formula & symmetry & system & method & result \\
\hline
Co₂MnNi₂Pt₃ & P4mm, tetragonal & - & WC & net spin moment 0.84 μB/atom \\
ordered Ga₀.₇₅Al₀.₂₅N & P3m1, trigonal & +1% isotropic strain within the (101̄0) plane & PET-OMat-S (machine-learned potential) & volume per atom 11.6 Å³/atom \\